Task: estimate the r2SCAN+rVV10 result for iron incorporated on the cadmium sublattice in zinc-blende cadmium telluride (F$\bar{4}$3m).
Answer: net atomic charge of Fe from Bader analysis, defect charge state +1 0.88 e and net atomic charge of Fe from Bader analysis, defect charge state 0 0.79 e